Computed values

When the dissociative attachment process e + WOF4 → O + WF4⁻ in the gas phase is calculated with CCSD(T)//ωB97X-D3(BJ) (remark: not checked against measurements; a large triples correction), the E_th (thermochemical, 0 K) is 5.08 eV.
When the gas-phase dissociative ionization e⁻ + Ni(MeCp)(allyl) → Ni(MeCp)⁺ + allyl + 2 e⁻ is calculated with r²SCAN-D4//ωB97X-D3(BJ) (remark: not checked against measurements; the double hybrid and the other functionals disagree; a ground state's spin is unsure), the E_th (thermochemical, 0 K) is 9.94 eV.
When the gas-phase ion-pair formation e⁻ + Nb(SiH3)F4 → Nb(SiH3)F3⁺ + F⁻ + e⁻ is calculated with PBE0-D3(BJ)//ωB97X-D3(BJ) (remark: not checked against measurements; a ground state's spin is unsure), the E_th (thermochemical, 0 K) is 9.74 eV.
We ran PBE0-D3(BJ)//ωB97X-D3(BJ) on the gas-phase dissociative electron attachment e⁻ + 4-MeOC6H4NH2 → C7H7O (SMILES COc1cc[c]cc1) + NH2⁻ (parent molecule: 4-methoxyaniline) (remark: not checked against measurements) and found that its E_th (thermochemical, 0 K) is 3.85 eV.
We ran r²SCAN-D4//ωB97X-D3(BJ) on the gas-phase dissociative ionization e⁻ + NbS → Nb⁺ + S + 2 e⁻ (remark: not checked against measurements; an atom's spin-orbit lowering may be too small) and found that its E_th (thermochemical, 0 K) is 12.46 eV.
We ran PBE0-D3(BJ)//ωB97X-D3(BJ) on the gas-phase electron-impact dissociative ionization FeF(CO)4 + e⁻ → F⁺ + Fe(CO)4 + 2e⁻ (remark: not checked against measurements; a ground state's spin is unsure) and found that its E_th (thermochemical, 0 K) is 21.08 eV.
When the gas-phase ion-pair formation e⁻ + OEt → HCHO⁺ + CH3⁻ + e⁻ (parent molecule: ethoxyl radical) is calculated with B2GP-PLYP-D3(BJ)//ωB97X-D3(BJ) (remark: not checked against measurements; a structure keeps a stray imaginary mode), the E_th (thermochemical, 0 K) is 11.35 eV.
We ran B2GP-PLYP-D3(BJ)//ωB97X-D3(BJ) on the gas-phase dissociative electron attachment e⁻ + EtOH → C2H5⁻ + OH (parent molecule: ethanol) (remark: not checked against measurements) and found that its E_th (thermochemical, 0 K) is 4.21 eV.
When the gas-phase dissociative ionization e⁻ + AuMe(CO) → Au(CO)⁺ + CH3 + 2 e⁻ is calculated with CCSD(T)//ωB97X-D3(BJ) (remark: not checked against measurements), the E_th (thermochemical, 0 K) is 11.02 eV.
We ran B2GP-PLYP-D3(BJ)//ωB97X-D3(BJ) on the gas-phase ion-pair dissociation e⁻ + CF3CF2CH3 → CH3CF2CF2⁺ + F⁻ + e⁻ (parent molecule: 1,1,1,2,2-pentafluoropropane) (remark: not checked against measurements) and found that its E_th (thermochemical, 0 K) is 10.50 eV.
We ran CCSD(T)//ωB97X-D3(BJ) on the gas-phase ion-pair formation e⁻ + CH2CN → CN⁻ + CH2⁺ + e⁻ (parent molecule: cyanomethyl radical) (remark: not checked against measurements) and found that its E_th (thermochemical, 0 K) is 12.29 eV.
When the gas-phase dissociative electron attachment e⁻ + HfCp(NH2) → HfCp⁻ + NH2 is calculated with PBE0-D3(BJ)//ωB97X-D3(BJ) (remark: not checked against measurements), the E_th (thermochemical, 0 K) is 3.92 eV.
We ran r²SCAN-D4//ωB97X-D3(BJ) on dissociative electron ionisation of isolated HfF2(NH3) (products: HfF2, NH3⁺, 2 e⁻) (remark: not checked against measurements; the spin-orbit correction may lower a closed shell slightly too much) and found that its E_th (thermochemical, 0 K) is 10.91 eV.
When dissociative electron attachment to gas-phase CH2FCH2 producing CH2F⁻ and CH2 (parent molecule: 2-fluoroethyl radical) is calculated with B2GP-PLYP-D3(BJ)//ωB97X-D3(BJ) (remark: not checked against measurements), the E_th (thermochemical, 0 K) is 4.13 eV.
We ran B2GP-PLYP-D3(BJ)//ωB97X-D3(BJ) on the gas-phase dissociative electron attachment e⁻ + n-C3F7 → C2F5⁻ + CF2 (parent molecule: heptafluoropropyl radical) (remark: not checked against measurements) and found that its E_th (thermochemical, 0 K) is 0.49 eV.
We ran ωB97M-V//ωB97X-D3(BJ) on dissociative electron attachment to gas-phase GeH3(vinyl) yielding GeH3⁻ and neutral C2H3 (remark: not checked against measurements) and found that its E_th (thermochemical, 0 K) is 1.99 eV.
When the gas-phase dissociative ionization e⁻ + SnMe2(NH2) → SnMe(NH2) + CH3⁺ + 2 e⁻ is calculated with ωB97M-V//ωB97X-D3(BJ) (remark: not checked against measurements), the E_th (thermochemical, 0 K) is 10.97 eV.
We ran B2GP-PLYP-D3(BJ)//ωB97X-D3(BJ) on dissociative electron attachment to gas-phase Bi(OH)2 producing Bi(OH)⁻ and OH (remark: not checked against measurements) and found that its E_th (thermochemical, 0 K) is 1.62 eV.
We ran B2GP-PLYP-D3(BJ)//ωB97X-D3(BJ) on the gas-phase dissociative electron attachment e⁻ + InMe3(CO) → InMe2(CO) + CH3⁻ (remark: not checked against measurements) and found that its E_th (thermochemical, 0 K) is 2.73 eV.
When the gas-phase dissociative ionization e⁻ + TeMe(NHMe) → TeMe⁺ + NHMe + 2 e⁻ is calculated with B2GP-PLYP-D3(BJ)//ωB97X-D3(BJ) (remark: not checked against measurements), the E_th (thermochemical, 0 K) is 10.22 eV.
When the dissociative attachment process e + AsOI2 → O + AsI2⁻ in the gas phase is calculated with B2GP-PLYP-D3(BJ)//ωB97X-D3(BJ) (remark: not checked against measurements; a ground state's spin is unsure), the E_th (thermochemical, 0 K) is 1.34 eV.
When the gas-phase dissociative electron attachment e⁻ + Mo(O)MeCl → MoOCl + CH3⁻ is calculated with B2GP-PLYP-D3(BJ)//ωB97X-D3(BJ) (remark: not checked against measurements), the E_th (thermochemical, 0 K) is 2.85 eV.
We ran PBE0-D3(BJ)//ωB97X-D3(BJ) on dissociative electron attachment to gas-phase SiClBr3 yielding Br⁻ and SiClBr2 (remark: not checked against measurements) and found that its E_th (thermochemical, 0 K) is 0.47 eV.
When the gas-phase dissociative electron attachment e⁻ + GeMe3(OCH2CF3) → GeMe2(OCH2CF3)⁻ + CH3 is calculated with r²SCAN-D4//ωB97X-D3(BJ) (remark: not checked against measurements), the E_th (thermochemical, 0 K) is 1.29 eV.